Simulation summary

compound & symmetry & case & theory & result \\
\hline
tetragonal TaIrCoNi & I$\bar{4}$m2, No. 119 & on the lattice of TaIrPtNi & GGA-PBEsol & average DOS within approximately ±0.2 eV of the Fermi level 1.200 states/eV per atom; Fermi velocity averaged over the Fermi surface 2.516 10⁵ m/s; spin polarization near the Fermi level -47.50 %; largest on-site spin moment 0.849 μB \\
In4NPAs2 & P3m1 & +3% biaxial strain in the (10-10) plane & LDA & average DOS within approximately ±0.2 eV of the Fermi level 0.119 states/eV per atom \\
tetragonal Ir$_3$Si$_2$Al & P4/mmm, No. 123 & - & r²SCAN+SOC & average DOS within approximately ±0.2 eV of the Fermi level 0.237 states/eV per atom \\
trigonal Hf$_3$VP$_4$ & P3m1, No. 156 & - & HISS & average DOS within approximately ±0.2 eV of the Fermi level 0.247 states/eV per atom; spin polarization near the Fermi level -18.14 % \\
tetragonal BaLa$_2$Ag$_3$ & P4/mmm, No. 123 & - & WC & average DOS within approximately ±0.2 eV of the Fermi level 0.959 states/eV per atom \\
orthorhombic Ti$_5$Te & Cmmm, No. 65 & at 16 GPa & LDA & average DOS within approximately ±0.2 eV of the Fermi level 1.305 states/eV per atom \\
NbWSSe3 & P3m1 & -0.8% biaxial strain in the (0001) plane & HSEsol & average DOS within approximately ±0.2 eV of the Fermi level 0.398 states/eV per atom \\
Cs2Fe4Se3S & Amm2 & - & HSE & average DOS within approximately ±0.2 eV of the Fermi level 0.253 states/eV per atom \\
zinc-blende CoN & - & -3% uniaxial strain along [110] & LDA & average DOS within approximately ±0.2 eV of the Fermi level 0.682 states/eV per atom; Fermi velocity averaged over the Fermi surface 5.093 10⁵ m/s; strain-induced change in total energy 4.664 meV/atom; uniaxial stress (tension positive) -5.405 GPa \\
HfSiP2 & Pm & - & r²SCAN & average DOS within approximately ±0.2 eV of the Fermi level 0.030 states/eV per atom \\
hexagonal Mo$_4$AlSnC$_2$ & P$\bar{6}$m2, No. 187 & - & HSE & average DOS within approximately ±0.2 eV of the Fermi level 0.536 states/eV per atom \\
rhombohedral SrCaPt$_3$Zn & R3m, No. 160 & at 5 GPa & GGA-PBEsol & average DOS within approximately ±0.2 eV of the Fermi level 0.272 states/eV per atom \\